| crystal | symmetry | case | functional | remark | result |
|---|---|---|---|---|---|
| V3Si0.25Sn0.75 | Pm-3n | random alloy | r2SCAN meta-GGA | - | mean first-shell distance R for V–Si pairs 2.64 Å; mean first-shell distance R for V–Sn pairs 2.79 Å |
| Li2Ba2SbAs | P-6m2 | Fe on Li's site, site 1d at 1/3 2/3 0.5 | HSE06 hybrid DFT | - | charge-state transition level (+/0) referenced to the VBM 0.76 eV; charge-state transition level (+/0) under the CBM 0.58 eV |
| MgPt3O6 | Cmmm | F on O's site, site 4j at 0 0.15 0.5, in equilibrium with the phases into which the crystal would decompose | r²SCAN with HSE06 band edges | further charges may be stable | formation energy E_f of the defect with charge +1 for a Fermi level at the top of the valence band 1.71 eV; formation energy E_f of the defect with charge 0 for a Fermi level at the top of the valence band 2.31 eV; formation energy E_f of the defect with charge -1 for a Fermi level at the top of the valence band 2.87 eV |
| orthorhombic CaMgSi | Pnma | (001) surface, outermost layer Ca, subsurface Si | r2SCAN meta-GGA | - | surface formation energy 0.94 J/m^2 |